Simulation summary

1. gas-phase reaction Al(N(CH3)2)2F → AlH(N(CH3)2)F + CH3NCH2: CCSD(T)//PBE0-D3(BJ) (remark: the same calculation in ωB97M-V missed its lab check on main-group barriers) ΔH‡(298 K), single step 178.2 kJ mol⁻¹
2. amorphous InGaZnO4 of low density (5.53 g/cm³), In atom (bonded to 5 O; 3.25 Å from the defect) at interstitial H (charge -1; as H on metal; nearest metals Zn at 1.6 Å, Zn at 1.7 Å, Zn at 2.9 Å, Zn at 3.1 Å and In at 3.3 Å): r2SCAN (remark: not checked against measurements; a learned potential made the glass; usually not the lowest form at this charge; without the cell's charged background, about 0.2 eV higher per unit of positive charge; with the core hole its sign may differ) In 1s binding energy shift in the initial-state approximation, relative to the In mean in the pristine film 0.25 eV, initial-state indium 1s core-electron binding energy minus that of the same atom without the defect -0.07 eV
3. P substituting for Al at the (112)[1-10] symmetric tilt grain boundary in θ-CuAl2, one solute atom per 0.83 nm²: PBEsol (remark: not checked against measurements) lowest segregation energy, referenced to a substitutional site in bulk CuAl2 (negative values favour segregation) -0.28 eV
4. gas-phase dissociative ionization e⁻ + i-C3F7OCH3 → CH3OCFCF3 + CF3⁺ + 2 e⁻, parent molecule: heptafluoroisopropyl methyl ether: B2GP-PLYP-D3(BJ)//ωB97X-D3(BJ) (remark: this method's mean absolute error is over its lab check's limit) 0 K thermochemical threshold energy 12.69 eV
5. gas-phase dissociative electron attachment e⁻ + Sb(SiMe3)3 → Sb(SiMe3)2 + SiMe3⁻: PBE0-D3(BJ)//ωB97X-D3(BJ) (remark: not checked against measurements) 0 K thermochemical threshold energy 2.02 eV
6. gas-phase fragmentation [Ru(CO)2(NH3)]⁺ → [Ru(CO)2]⁺ + NH3: ωB97M-V//ωB97X-D3(BJ) (remark: not checked against measurements; unsure, as CCSD(T) disagrees) E_diss at 0 K 2.19 eV
7. gaseous P(iPr)Cl2⁻, doublet, anion of: dichloro(isopropyl)phosphine: ωB97X-D3(BJ) Hirshfeld ρ_s per Cl atom 0.09
8. the reaction SiH2Cl2* → SiH2Cl* + Cl* on Ir(111): harmonic transition-state theory on RPBE//rev-vdW-DF2 (remark: it probably has a faster way to split; only an estimate, as no saddle converged; a reactant or product has no intact minimum) log10 of the reverse reaction rate per site in s⁻¹ at unit coverages and 300 °C 4.1
9. β-Si3N4(0001) terminated with 6.0 NH2 and 6.0 NH groups per nm², reaction N-HfCl2(NH2)* + NH3 → N-HfCl(NH2)2* + HCl (co-reactant's ligand exchange; following N-H* + HfCl4 → N-HfCl3* + HCl and then N-HfCl3* + NH3 → N-HfCl2(NH2)* + HCl; the grafted Hf is bonded to one N and three NH2 of the surface), 1.50 nm² slab cell: transition-state theory on ωB97M-V//r²SCAN+rVV10 (remark: r2SCAN+rVV10 missed its lab check on barriers; the products lie above the transition state) log10 of the gas-surface reaction rate in s⁻¹ per free site at a reactant gas pressure of 1 Torr and 100 °C -6.4, log10 of the gas-surface reaction rate in s⁻¹ per free site at a reactant gas pressure of 1 Torr and 200 °C -4.6, log10 of the gas-surface reaction rate in s⁻¹ per free site at a reactant gas pressure of 1 Torr and 300 °C -3.4, log10 of the gas-surface reaction rate in s⁻¹ per free site at a reactant gas pressure of 1 Torr and 400 °C -2.5, log10(k/s⁻¹) from an intermediate at 100 °C -2.7, log10(k/s⁻¹) from an intermediate at 200 °C 0.6
10. gaseous Al(NMe2)3, name: tris(dimethylamido)aluminium: ωB97M-V//ωB97X-D3(BJ) (remark: the ion is at best metastable) Al-centred 3p character of the orbital holding the additional electron in the structurally relaxed anion 46 %, Al-centred 3s character of the orbital holding the additional electron in the structurally relaxed anion 19 %, N-centred 2p character of the orbital holding the additional electron in the structurally relaxed anion 13 %, C-centred 2p character of the orbital holding the additional electron in the structurally relaxed anion 4 %, fraction of the relaxed anion's excess-electron orbital outside the occupied free-atom shells 11 %, root-mean-square orbital radius r_rms of the excess electron (relaxed anion) 2.5 Å
11. α-cristobalite SiO2(101) with 4.9 single silanols per nm², surface O atom (bonded to Si, and to Hf of the adsorbate; 0.3 Å below the adsorbate-free surface's top heavy atom) beside the adsorbed product of the step O-Hf(NEtMe)3* + iPrOH → O-Hf(NEtMe)2(OiPr)* + HNEtMe (earlier: Hf(NEtMe)4 binds at O-H and loses NEtMe as HNEtMe), coverage 0.61 per nm²: r²SCAN+rVV10 (remark: the product may have lower forms) bond length d(O-Si) 1.59 Å, interatomic distance of the O-Hf bond (substrate to adsorbate) 1.98 Å
12. gas-phase dissociation MoO2(OMe) → MoO2 + OCH3: B2GP-PLYP-D3(BJ)//ωB97X-D3(BJ) (remark: not checked against measurements) bond dissociation energy at 0 K 4.54 eV
13. B1 magnesium oxide, P-on-O substitution, charge -1, atom: Mg with 5 O at 1.98 to 2.19 Å and 1 P at 2.27 Å, 2.3 Å from the defect: r2SCAN ground-state Bader charge of Mg 1.64 e, defect-induced change in the Bader charge on magnesium -0.03 e
14. WF6 on the fully Si–H terminated 4H-SiC(0001) surface, 1.02 intact molecules per nm²: RPBE-D3//r²SCAN+rVV10 (remark: not checked against measurements) adsorption energy, negative when adsorption is favourable -0.25 eV
15. reaction AlH(Cp)* → Al(Cp)* + H* on Al-terminated Al3Ta(110): harmonic transition-state theory on rev-vdW-DF2 (remark: this method missed its lab check on barriers; the saddle is mainly another motion than the bond's breaking) log10 of the forward rate constant in s⁻¹ at 200 °C 7.0, log10 of the forward rate constant in s⁻¹ at 300 °C 8.2, log10 of the forward rate constant in s⁻¹ at 400 °C 9.0
16. one Hf atom on free-standing monolayer 1H-WS2 with a vacancy of one W and three of its S neighbours (cut from the upper face): rev-vdW-DF2 on r²SCAN+rVV10 geometries (remark: the same calculation in r2SCAN+rVV10 missed its lab check) E_b at the lowest-energy site, relative to the free atom (positive = bound) 8.50 eV, energy at the most stable site relative to an adatom on the pristine sheet -6.48 eV